Computed values

Within r2SCAN shifted to the HSE06 gap, huntite-type dysprosium aluminoborate is found to have an ordinary-ray index of refraction at a wavelength of 589 nm of 1.75 and a RI at 589 nm (along c) of 1.69.
Ca3MnO4 [Pmmm] was studied in r2SCAN+U shifted to the HSE06 gap, where its index of refraction along a at a wavelength of 589 nm equals 1.91, its n (E ∥ b, λ = 589 nm) equals 1.92 and its RI at 589 nm (along c) equals 1.91.
titanyl fluoride [#123] was studied in r2SCAN shifted to the HSE06 gap, where its ordinary-ray index of refraction at a wavelength of 589 nm equals 1.64 and its RI at 589 nm (along c) equals 2.52.
Within r2SCAN shifted to the HSE06 gap, Sr2CaPN [P4/mmm] is found to have an ordinary-ray index of refraction at a wavelength of 589 nm of 3.09 and a RI at 589 nm (along c) of 2.98.
Within r2SCAN+rVV10 shifted to the HSE06 gap, Cs2InBr5 [I4mm] is found to have an ordinary-ray index of refraction at a wavelength of 589 nm of 1.82 and a RI at 589 nm (along c) of 1.76.
Cs₂Be₂S₃ [#15] was studied in r2SCAN+rVV10 shifted to the HSE06 gap, where its RI at 589 nm (8° from the c axis) equals 1.87, its n (E ∥ b, λ = 589 nm) equals 1.93 and its n(589 nm) nearly ⊥ bc equals 1.97.
BaUON₂ [#123] was studied in r2SCAN shifted to the HSE06 gap, where its ordinary-ray index of refraction at a wavelength of 589 nm equals 3.37 and its RI at 589 nm (along c) equals 2.58.
Within r2SCAN+rVV10 shifted to the HSE06 gap, C₁₀H₁₄O [#36] is found to have an index of refraction along a at a wavelength of 589 nm of 1.66, a n (E ∥ b, λ = 589 nm) of 1.67 and a RI at 589 nm (along c) of 1.69.
Within r2SCAN shifted to the HSE06 gap, Hf₂ON₂ [#1] is found to have a RI at 589 nm (4° from the c axis) of 2.56, a refractive index along a* (λ = 589 nm) of 2.57 and an index of refraction at 16° to the b-axis for a wavelength of 589 nm of 2.58.
C14H12BNO8 [P-1] was studied in r2SCAN+rVV10 shifted to the HSE06 gap, where its index of refraction at 589 nm along a principal axis tilted 45° from a equals 1.56, its index of refraction at 33° to the b-axis for a wavelength of 589 nm equals 1.86 and its RI at 589 nm (33° from the c axis) equals 1.90.
Y₃In₃ZrSe₈ [#166] was studied in r2SCAN+rVV10 shifted to the HSE06 gap, where its ordinary-ray index of refraction at a wavelength of 589 nm equals 3.27 and its RI at 589 nm (along c) equals 3.83.
InGeSe [R-3m] was studied in r2SCAN+rVV10 shifted to the HSE06 gap, where its ordinary-ray index of refraction at a wavelength of 589 nm equals 3.36 and its RI at 589 nm (along c) equals 3.50.
CaLa₂VO₆ [#14] was studied in r2SCAN+U shifted to the HSE06 gap, where its RI at 589 nm (49° from the c axis) equals 2.09, its n (E ∥ b, λ = 589 nm) equals 2.15 and its index of refraction at 589 nm along a principal axis tilted 15° from a equals 2.19.
Within r2SCAN+rVV10 shifted to the HSE06 gap, C₂H₆F₃NOSi [#14] is found to have an index of refraction at 589 nm along a principal axis tilted 24° from a of 1.45, a RI at 589 nm (42° from the c axis) of 1.46 and a n (E ∥ b, λ = 589 nm) of 1.52.
Within r2SCAN+rVV10 shifted to the HSE06 gap, AgSnBr₃ [#11] is found to have an index of refraction at 589 nm along a principal axis tilted 3° from a of 2.37, a n (E ∥ b, λ = 589 nm) of 2.43 and a n(589 nm) nearly ⊥ ab of 2.46.
Within r2SCAN+rVV10 shifted to the HSE06 gap, Rb2MnVS4 [Fddd] is found to have an index of refraction along a at a wavelength of 589 nm of 3.87, a n (E ∥ b, λ = 589 nm) of 2.20 and a RI at 589 nm (along c) of 2.19.